Calculated properties

Compound, Symmetry, Case, Method, Substitutional energy [eV]
Mg2Ni3In3, P63/mcm, "Ge substituting for In, 1 in 12", PET-OMat-S (machine-learned potential), -0.20